Simulation summary

[RPBE//rev-vdW-DF2] Co(CO)3* on Co/Si-terminated CoSi(100) (remark: the same calculation in rev-vdW-DF2 missed its lab check; some starts fell apart, so it may be short-lived): E_form using solid Co and CH4, H2O and H2 gases as references = 4.62 eV
[DFT-PBEsol] polar orthorhombic Hf0.25Zr0.75O2 with Ce substituting for 3.12% of the cations, zero stress, single Zr24Hf7CeO64 SQS, single domain, axis 1 ∥ long axis, axis 3 ∥ P (fluorite reference) (remark: not checked against measurements): elastic stiffness coefficient c11 (Voigt notation) = 366 GPa, elastic stiffness coefficient c22 (Voigt notation) = 378 GPa, elastic stiffness coefficient c33 (Voigt notation) = 365 GPa, elastic stiffness coefficient c23 (Voigt notation) = 127 GPa, elastic stiffness coefficient c13 (Voigt notation) = 114 GPa, elastic stiffness coefficient c12 (Voigt notation) = 147 GPa
[RPBE//rev-vdW-DF2] Si-terminated CoSi2(111) with an adlayer of NH, surface cell area 1.12 nm² (remark: not checked against measurements; the surface itself rearranges; lies above a mixture of thinner and denser layers in rev-vdW-DF2): E_form per adsorbate (mean, 5.4 nm⁻², reference states NH3(g), H2(g)) = 0.45 eV, E_form per adsorbate (mean, 8.1 nm⁻², reference states NH3(g), H2(g)) = 0.43 eV, E_form per adsorbate (mean, 14.3 nm⁻², reference states NH3(g), H2(g)) = 0.67 eV
[r²SCAN+rVV10] unsupported (001) nanosheet comprising 6 cationic layers of m-Hf0.5Zr0.5O2 (P21/c), Hf planes alternating with Zr planes, no capping or adsorbates (remark: not checked against measurements): interlayer separation Δz between cation planes 1 and 2 (plane 1 on the higher-vacuum-level side) = 2.644 angstrom, interlayer separation Δz between cation planes 2 and 3 (plane 1 on the higher-vacuum-level side) = 2.633 angstrom, interlayer separation Δz between cation planes 3 and 4 (plane 1 on the higher-vacuum-level side) = 2.628 angstrom, interlayer separation Δz between cation planes 4 and 5 (plane 1 on the higher-vacuum-level side) = 2.634 angstrom, interlayer separation Δz between cation planes 5 and 6 (plane 1 on the higher-vacuum-level side) = 2.642 angstrom
[ωB97X-D3(BJ)] gaseous BF2(NH3)⁻, singlet, in loosely held pieces, anion of: amminedifluoroboron: d_min(B–F) = 1.389 angstrom, boron–nitrogen distance = 3.527 angstrom
[PBEsol on HSE06 geometries] wurtzite AlN [P63mc], C on N's site next to a vacancy of N, charge -1, spin 1/2, about Cs symmetry, nucleus: Al with 2 N at 1.90 Å and 1 C at 1.92 Å, 3.15 Å from the atom with the most spin: ²⁷Al quadrupolar coupling constant = 12.2 MHz, local spin population from Voronoi analysis = 0.130 electrons
[harmonic transition-state theory on r²SCAN+rVV10//rev-vdW-DF2] the reaction cyclo[CH2CH2CH2CH2CH2CH2]* → cyclo[CH2CH2CH2CH2CH2CH]* + H* on Mo(110) (remark: the same calculation in rev-vdW-DF2 missed its lab check on barriers): log10 k_fwd (s⁻¹) at 200 °C = 6.5, log10 k_fwd (s⁻¹) at 300 °C = 7.5, log10 k_fwd (s⁻¹) at 400 °C = 8.2, log10 of the site-normalized backward rate constant in s⁻¹ at unit coverages, 300 °C = 3.5, base-10 logarithm of the reactive sticking coefficient at 300 °C = -1.2
[DFT (r2SCAN)] a-InGaZnO4 (cooling rate 270 K/ps), Zn atom (neighbours O at 1.92, 1.97, 1.97 and 1.97 Å; nearest metal Zn at 2.98 Å), quenched structure 2, no defects (remark: not checked against measurements; a learned potential made the glass): initial-state Zn 1s core-level shift (CLS) from the mean Zn binding energy in the defect-free film = -0.43 eV
[hybrid DFT (HSE06)] nitrogen on the oxygen site with added hydrogen near the interface of a-Al2O3 on a-InGaZnO4, 2.5 Å from interface 1 on the amorphous InGaZnO4 side (remark: one site in one model; a metastable level; the passivant doesn't stay bonded at the defect; its depth differs with its charge; this method missed its lab check): (+3/+2) charge transition level above the VBM of amorphous InGaZnO4 = 1.52 eV
[ωB97X-D3(BJ)] gaseous AlMe(OtBu), name: (tert-butoxo)(methyl)aluminium: distance from the aluminum centre to a ligand carbon atom = 1.966 angstrom, aluminum–oxygen distance = 1.699 angstrom, C–Al–O angle = 114 degrees
[r²SCAN with semicore states] amorphous In-Ga oxide (In:Ga = 1:1), In atom (bonded to 5 O at 2.05 to 2.19 Å) (the lower in coupling of 2 such), defect-free, quenched sample 3 (remark: such values missed their lab check, which had only other elements; a learned potential made the glass): quadrupole coupling constant C_Q of ¹¹⁵In = -218 MHz
[DFT (r2SCAN)] vacant O site near the interface of the HfO2/SiO2 stack on the (001) face of Si, in amorphous HfO2, 4.5 Å from the first SiO2/HfO2 interface (interface 2), site coordinated by 3 Hf (remark: one site in one model; one charge is only metastable; the glass itself may hold the carrier; not converged with the cell's size; a lower structure may be missing; the same calculation in HSE06 missed its lab check): E_t − E_v (+2/0), Si = 1.07 eV